Simulation summary

We ran DFT (r2SCAN) on a single Ir impurity atom in fluorosilicate glass (FSG) (SiOF) with 7% F (q = 0, ensemble mean over amorphous models, lowest-energy site in each) (remark: this method missed its lab check; the glass is a bond-switching model) and found that its minimum interatomic distance to Ir is 1.90 Å.

When m-phase HfO₂ (P21/c) containing aluminum at 6.25% and tantalum at 6.25% of all cations (Hf₂₈Al₂Ta₂O₆₄ SQS supercell, one configuration, matched to the polar phase's (001) plane at +2% biaxial strain, own lowest-energy orientation) is calculated with r²SCAN+rVV10 (remark: not checked against measurements), the mean static k value at fixed strain is 18.0, the εzz(0) at fixed strain, z along the film normal, long and twofold axes perpendicular to z is 20.4, the direction-averaged optical permittivity is 4.56, the smallest eigenvalue of the static εr tensor at zero strain change is 15.1, the second-largest principal static permittivity at constant strain is 18.5 and the ε_max^S (static, largest principal value) is 20.5.

We ran rev-vdW-DF2 on the reaction IrCl(CO)3* → IrCl(CO)2* + CO* on Si-terminated IrSi(011) (axes b < a < c) (remark: this method missed its lab check; it probably has a faster way to split) and found that its transition-state energy relative to the adsorbed reactant is 0.05 eV and its energy of the activated complex relative to the reactant in the gas phase is -2.91 eV.

We ran rev-vdW-DF2 on adsorbed CH₃NC(CH₃)NCH₂ on Ru(0001) (remark: this method missed its lab check on binding energies) and found that its adsorption Gibbs free energy ΔG_ads(T, p) at T = 200 °C and p = 10 Pa, harmonic approximation is -1.94 eV, its adsorption Gibbs free energy ΔG_ads(T, p) at T = 300 °C and p = 10 Pa, harmonic approximation is -1.64 eV and its adsorption Gibbs free energy ΔG_ads(T, p) at T = 400 °C and p = 10 Pa, harmonic approximation is -1.35 eV.

When MoSF₂⁺ formation from gas-phase MoSF₃ (e⁻ + MoSF₃ → MoSF₂⁺ + F + 2e⁻) is calculated with CCSD(T)//ωB97X-D3(BJ) (remark: not checked against measurements; some of this molecule's thresholds have a large triples correction), the 0 K thermochemical limit for the reaction is 13.50 eV.

When the reaction Al(CH3)* → Al* + CH3* on Al/Sc-terminated Al3Sc(111) precovered with 13.8 Al per nm² (lateral cell area: 1.16 nm²) is calculated with rev-vdW-DF2 (remark: this method puts whole depositions too far uphill), the energy of reaction with all species adsorbed separately is 0.39 eV.

We ran DFT (LDA) on the antipolar Pbca phase of ZrO₂ with 12.5% of the cations replaced by Al, another 6.25% by Si and 3.12% of the O atoms removed for charge compensation (stress-free, Zr₂₆Al₄Si₂O₆₂ SQS supercell, one configuration) (remark: not checked against measurements) and found that its theoretical electronic band gap (counting any defect levels) is 3.4 eV.

When Cr-doped m-Hf₀.₅Zr₀.₅O₂ (P21/c), 12.5 cat% Cr, with 3.12% compensating O vacancies (stress-free, Hf₁₄Zr₁₄Cr₄O₆₂ SQS supercell, one configuration) is calculated with r²SCAN+rVV10, the monoclinic β angle is 98.6 °, the cell volume normalised by the number of cation sites is 33.87 Å³ and the total magnetic moment of the cell (spin only, ferromagnetic initialization) is 12 μ_B.

We ran r²SCAN+rVV10 on tetragonal P42/nmc HfO₂ with B substituting 12.5% of the cation sites and charge-compensating vacancies on 3.12% of the O sites (stress-free, Hf₂₈B₄O₆₂ SQS supercell, one configuration) (remark: the tetragonal cell is distorted, and is tetragonal only on average) and found that its crystal density is 9.709 g/cc.

When a 4-atom Ni cluster on α-cristobalite SiO₂(101) at 4.9 F nm⁻² (lowest-energy geometry found, no chemical reaction with the support) is calculated with rev-vdW-DF2 (remark: the same calculation in r2SCAN+rVV10 missed its lab check), the ΔE per atom relative to bulk metal is 2.42 eV.

We ran rev-vdW-DF2 on the reaction TiF4(g) + 5/2 [AlI3]2(g) + 7/2 H2(g) → TiAl(s) + 4 AlFI2(g) + 7 HI(g) (remark: this method missed its lab check, putting depositions too far uphill) and found that its reaction energy from total electronic energies is 8.82 eV, its Gibbs free energy change at 200 °C for gaseous reactants and products each at 1 bar is 5.32 eV, its Gibbs free energy change at 300 °C for gaseous reactants and products each at 1 bar is 4.67 eV and its Gibbs free energy change at 400 °C for gaseous reactants and products each at 1 bar is 4.03 eV.

When substitutional Ga on the Cu site at the 1/2⟨110⟩ 60° dislocation in Cu (Fm3̄m, cubic) (b = 1/2⟨110⟩, ξ ∥ ⟨110⟩, (111) glide plane, defect repeated periodically every 7.6 Å along the line) is calculated with RPBE on PBEsol geometries (remark: the same calculation in r2SCAN missed its lab check), the dislocation binding energy Eb (Eb > 0 means attraction) is 0.07 eV.

When the appearance of F⁺ from gaseous CHF₂O under electron impact (co-products: HCOF + 2 e⁻) (parent molecule: difluoromethoxy radical) is calculated with ωB97M-V//ωB97X-D3(BJ) (remark: not checked against measurements), the 0 K thermochemical limit for the reaction is 18.58 eV.

We ran detailed balance with unit sticking on r²SCAN+rVV10//rev-vdW-DF2 on CH3CH(CH3)NCHCHNH adsorbed on Ni/Si-terminated NiSi(111) (remark: the same calculation in rev-vdW-DF2 missed its lab check on binding energies; the surface itself rearranges) and found that its log10(k_des/s⁻¹) at 200 °C is -23.1, its log10(k_des/s⁻¹) at 300 °C is -15.5 and its log10(k_des/s⁻¹) at 400 °C is -10.2.

When the N–Zr pair (neutral atoms, isolated) (state: lowest found, energy reference: free atoms) is calculated with scalar-relativistic PBE0 (remark: not checked against measurements), the interatomic potential at 1 Å is 34.28 eV, the interatomic potential at 1.1 Å is 16.74 eV, the interatomic potential at 1.2 Å is 6.435 eV, the interatomic potential at 1.3 Å is 0.340 eV, the interatomic potential at 1.4 Å is -3.200 eV and the interatomic potential at 1.5 Å is -5.108 eV.

When Ti(CH₃C(CH₃)O) adspecies on the Al-terminated (110) surface of Al₃Ti is calculated with optB88-vdW//rev-vdW-DF2 (remark: the same calculation in rev-vdW-DF2 missed its lab check), the formation energy taking Ti(s), CH₄(g), H₂O(g) and H₂(g) as the reference states is 1.28 eV.